Simulation summary

strontium hafnium oxide [Cmcm], -2% strain applied along the [100] axis
functional: HSE06
lattice parameter along the a axis: 5.804 Å
b lattice parameter: 12.45 Å
c-axis length: 5.716 Å
density ρ: 5.051 g/cc
average nearest-neighbor distance ⟨d$_{NN}$⟩: 2.036 Å
minimum first-shell distance around O: 1.859 Å
experiment: unstrained SrHfO3 (perovskite): density = 7.74 g/cm³ (from unit-cell volume)

AgAu$_{3}$In$_{4}$O$_{8}$ [R$\bar{3}$m]
functional: HSE06
lattice parameter along the a axis: 6.629 Å
c-axis length: 18.62 Å
density ρ: 9.040 g/cc
average nearest-neighbor distance ⟨d$_{NN}$⟩: 2.083 Å

Hf$_{4}$InGaC$_{2}$ [R$\bar{3}$m]
functional: r2SCAN
lattice parameter along the a axis: 3.296 Å
c-axis length: 42.98 Å
density ρ: 11.37 g/cc
average nearest-neighbor distance ⟨d$_{NN}$⟩: 2.455 Å

elemental iodine [I4/mmm]
functional: r2SCAN+D3(BJ)
lattice parameter along the a axis: 3.212 Å
c-axis length: 7.458 Å
density ρ: 5.478 g/cc
average nearest-neighbor distance ⟨d$_{NN}$⟩: 3.212 Å
minimum first-shell distance around I: 3.212 Å
longest I–neighbour distance in the first coordination sphere: 3.212 Å
experiment: I2 (Cmce): density = 4.9 g/cm³ (298 K)